First-principles data

We ran r2SCAN+U on BaW4O12 (Im-3m) and found that its calculated band-gap energy (incl. SOC) is 0.00 eV.